Computed values

| Compound | Space group | Theory | Result |
|---|---|---|---|
| Sr2Au3Zn4Bi | P-4m2 | r2SCAN | unscreened free-electron (Drude) plasma energy 3.96 eV; smallest principal Drude plasma energy ħω_p 1.74 eV; energy of the lowest-lying plasmon 10.90 eV; −Re(ε)/Im(ε) at a wavelength of 633 nm 0.42; solar absorptivity of the opaque material 34 %; luminous transmittance of a 10 nm thick film 23 % |
| Pt2CuZn8 | Immm | r2SCAN | unscreened free-electron (Drude) plasma energy 6.46 eV; smallest principal Drude plasma energy ħω_p 5.85 eV; energy of the lowest-lying plasmon 13.85 eV; −Re(ε)/Im(ε) at a wavelength of 633 nm 0.80; solar absorptivity of the opaque material 28 %; luminous transmittance of a 10 nm thick film 28 % |
| Zr4IrCu | Cmmm | r2SCAN | unscreened free-electron (Drude) plasma energy 3.46 eV; smallest principal Drude plasma energy ħω_p 3.20 eV; energy of the lowest-lying plasmon 15.07 eV; −Re(ε)/Im(ε) at a wavelength of 633 nm 0.10; solar absorptivity of the opaque material 37 %; luminous transmittance of a 10 nm thick film 18 % |
| Y3Ag4Ga4 | Immm | r2SCAN | unscreened free-electron (Drude) plasma energy 4.20 eV; smallest principal Drude plasma energy ħω_p 2.66 eV; energy of the lowest-lying plasmon 12.57 eV; −Re(ε)/Im(ε) at a wavelength of 633 nm 0.36; solar absorptivity of the opaque material 41 %; luminous transmittance of a 10 nm thick film 40 % |
| ScAg3In | Cmcm | r2SCAN | unscreened free-electron (Drude) plasma energy 3.96 eV; smallest principal Drude plasma energy ħω_p 2.62 eV; energy of the lowest-lying plasmon 10.31 eV; −Re(ε)/Im(ε) at a wavelength of 633 nm 0.28; solar absorptivity of the opaque material 42 %; luminous transmittance of a 10 nm thick film 29 % |
| Ca2Pt7GaSi3 | I-4m2 | r2SCAN | unscreened free-electron (Drude) plasma energy 3.28 eV; smallest principal Drude plasma energy ħω_p 1.66 eV; energy of the lowest-lying plasmon 14.92 eV; −Re(ε)/Im(ε) at a wavelength of 633 nm 0.06; solar absorptivity of the opaque material 42 %; luminous transmittance of a 10 nm thick film 20 % |
| MgHf3In4 | Pmna | r2SCAN | unscreened free-electron (Drude) plasma energy 2.46 eV; smallest principal Drude plasma energy ħω_p 2.24 eV; energy of the lowest-lying plasmon 13.25 eV; solar absorptivity of the opaque material 42 %; luminous transmittance of a 10 nm thick film 20 %; width of the hyperbolic frequency range 0.00 eV |
| TiRh4Zn3 | I4/mmm | r2SCAN | unscreened free-electron (Drude) plasma energy 4.42 eV; smallest principal Drude plasma energy ħω_p 4.08 eV; energy of the lowest-lying plasmon 18.37 eV; solar absorptivity of the opaque material 42 %; luminous transmittance of a 10 nm thick film 19 %; width of the hyperbolic frequency range 0.00 eV |